Calculated properties

## YScIn2N4 (P21/m), (010) surface, 8.3 Å film
LDA results
remark: doubtful: it includes the strain energy of another functional's geometry
surface energy per unit area: 2.3 J/m^2

## Nb₂PdS₄Se₂ (C2/m, no. 12), two-dimensional crystal, 1 ML
LDA results
remark: doubtful: it includes the strain energy of another functional's geometry
formation energy from the elements: -0.9 eV atom⁻¹

## Hf5Zr3N2 (C2/c), neutral Hf vacancy (12-fold site), 40-atom cell
r²SCAN results
electronic density of states near the Fermi level (within about 0.4 eV): 0.839 states/eV per atom

## C₄SiTi₂W (Pm, no. 6)
optB88-vdW results
electronic density of states near the Fermi level (within about 0.4 eV): 0.356 states/eV per atom

## Ta5Ru6Pt (Immm), (010) surface, 10.2 Å film
HSE06 results
work function φ: 3.8 eV

## MgPbSSe (P6̄m2, no. 187)
r²SCAN results
orientationally averaged effective hole mass (harmonic average): 0.341 m₀

## NbW₂ (Cmmm, no. 65)
r²SCAN results
lattice constant a: 3.202 Å
lattice parameter b: 13.60 Å
c-axis lattice parameter: 4.540 Å
density: 15.47 g/cm^3
mean NN distance: 2.762 Å
closest atom–atom distance: 2.748 Å

## Al₃N₄Sc (P4̄3m, no. 215)
r²SCAN results
volume per atom: 11 Å^3/atom